{"compound": "tetragonal vanadium manganese silicide VMnSi4", "space_group": "P4/mmm, no. 123", "system": "nonmagnetic calculation", "method": "PBE", "bulk modulus K [GPa]": 184}
{"compound": "HgAu2SiTe4", "space_group": "I-4", "method": "r2SCAN+rVV10", "mean atomic volume [Å³/atom]": 30.4}
{"compound": "triclinic OsSb2Te", "space_group": "P-1, no. 2", "method": "HSE06", "calculated minimum vertical gap between the valence and conduction bands [eV]": 0.76}
{"compound": "triclinic intermetallic Mg3Rh", "space_group": "P-1, no. 2", "method": "PBEsol", "calculated E_gap [eV]": 0.00}